Calculated properties

At the LDA level, a thin (110)-oriented layer of GaV2 (around 11 Å in thickness) shows a net magnetization of 0.21 μB per atom.
According to GGA-PBEsol, the (10-10) surface plane of Bi2NdLi3 (space group P-3m1) (8.1 Å thick film) has a net magnetization of 0.54 μB per atom.
At the r²SCAN level, the (100) surface plane of NiPtFe2 (space group I-4m2) (5.5 Å thick film) shows a net magnetization of 1.88 μB per atom.
According to r²SCAN, Pt4RuTa (space group F-43m) has a net magnetization of 0.25 μB per atom.